{"formula": "Cd4Zn3S5Te2", "sg": "R3m", "case": "(0001) plane strained biaxially by +1%", "xc": "HSE06", "calculated VBM–CBM gap [eV]": 0.55}
{"formula": "Au2InGaTe4", "sg": "I-4", "case": "at p = 8 GPa", "xc": "PBEsol+U", "mean atomic volume [Å^3/atom]": 27.7}
{"formula": "BiGaO3", "sg": "Cm", "xc": "LDA", "mean atomic volume [Å^3/atom]": 12.7}
{"formula": "Ti3RhPt2", "sg": "P4/mmm", "xc": "HSE06", "density of states within about 0.2 eV of the Fermi energy [states/eV per atom]": 0.777}
{"formula": "Cs2CaCl2I2", "sg": "I4/mmm", "case": "+3% uniaxial strain along [100]", "xc": "r²SCAN", "strain energy per atom [meV atom⁻¹]": 3.409, "uniaxial tensile stress (negative in compression) [GPa]": 0.856}
{"formula": "In3Ga2N4As", "sg": "R3m", "case": "uniaxially strained by +1.5% along [0001]", "xc": "HSE06", "calculated VBM–CBM gap [eV]": 0.00}
{"formula": "Cd3In3P3Se2S", "sg": "Cm", "xc": "r²SCAN", "remark": "without LO-TO splitting", "highest Γ-point phonon frequency [cm-1]": 342}
{"formula": "Zn4Si", "sg": "I-42m", "case": "constrained to the Au4Si lattice", "xc": "r²SCAN", "lowest ω_opt(Γ) (< 0 if imaginary) [cm-1]": -47.09}
{"formula": "Ba2P", "sg": "I41/amd", "xc": "HSE06", "mean atomic volume [Å^3/atom]": 48.8}
{"formula": "BaCd2N2", "sg": "P-3m1", "xc": "r²SCAN", "a [Å]": 3.884, "c-axis lattice parameter [Å]": 6.847, "density ρ [g/cm^3]": 7.241, "⟨d_NN⟩ [Å]": 2.457, "average nearest-neighbor distance around Ba (CN = 6) [Å]": 2.877}
{"formula": "Na3Au3H4F2", "sg": "Cm", "xc": "TASK", "CBM effective mass [m₀]": 0.48}
{"formula": "Hf2PtSe3Te3", "sg": "Cm", "xc": "vdW-DF-C09", "remark": "doubtful: it includes the strain energy of another functional's geometry", "formation energy per atom [eV atom⁻¹]": -0.81}
{"formula": "MgSe2", "sg": "Pnnm", "xc": "r²SCAN", "bulk modulus K [GPa]": 54}
{"formula": "Ti2MoCu", "sg": "Fm-3m", "xc": "LDA", "formation energy per atom [eV atom⁻¹]": -0.14}
{"formula": "Na2Mg2SbAs", "sg": "P4/nmm", "case": "2 + 2 superlattice", "xc": "r²SCAN", "formation energy per atom [eV atom⁻¹]": -0.71}
{"formula": "CaCu2Zn2", "sg": "I4/mmm", "xc": "r²SCAN", "mean atomic volume [Å^3/atom]": 17.2}